First-principles data

HISS gives an O vacancy with added H and F near the interface of GeO2 on Ge(001) (0.4 Å into the amorphous GeO2 from interface 1) (remark: one site in one model; one charge is only metastable; the same calculation in HSE06 missed its lab check) a Fermi energy relative to the Ge VBM at which charge states +2 and +1 are equally stable of 1.25 eV and a Fermi energy relative to the Ge VBM at which charge states +1 and 0 are equally stable of -0.95 eV.
TASK gives V_O + H near the Al2O3/Ge(001) interface (0.4 Å into the amorphous Al2O3 from interface 1, the upper (001) face of Ge against Al2O3) (remark: one site in one model; includes a wider rearrangement of the stack; its rebonding leaves an atom further out short of a bond; the same calculation in HSE06 missed its lab check) a Fermi energy relative to the Ge VBM at which charge states +1 and -1 are equally stable of 0.71 eV.
HSE06 predicts that an interstitial H atom near the interface of a HfO2 layer on Ge(001) (0.2 Å into the amorphous HfO2 from interface 1, the upper (001) face of Ge against HfO2, bonded to 1 O at charge +1, bonded to 1 O at charge -1) (remark: one site in one model; includes a wider rearrangement of the stack; the H stays a proton, with its electrons on the stack's own atoms; its depth differs with its charge; this method missed its lab check) has a Fermi energy relative to the Ge VBM at which charge states +1 and -1 are equally stable of 0.61 eV, a thermodynamic transition level (+1/-1), energy below the conduction band minimum of Ge of 0.06 eV, an E(+1/-1) − EV, with EV of amorphous HfO2 of 2.50 eV and a conduction band minimum of amorphous HfO2 minus the (+1/-1) charge transition level of 3.05 eV.
HSE06 predicts that a Ge vacancy near the SiO2/Ge(001) interface (3.4 Å into the Ge from interface 1, at a site bonded to 4 Ge) (remark: one site in one model; not converged with the cell's size; this method missed its lab check) has a Fermi energy relative to the Ge VBM at which charge states -1 and -2 are equally stable of 0.17 eV, a thermodynamic transition level (-1/-2), energy below the conduction band minimum of Ge of 0.49 eV, an E(-1/-2) − EV, with EV of amorphous SiO2 of 3.57 eV and a conduction band minimum of amorphous SiO2 minus the (-1/-2) charge transition level of 3.91 eV.